First-principles data

## Zr$_{4}$TiC$_{5}$ (space group I4/mmm, #139)
HSE06 results
density of states within about 0.2 eV of the Fermi energy: 0.097 states/eV per atom

## CoNiSi (space group Pnma)
r2SCAN results
Debye temperature from elastic constants: 535.6 K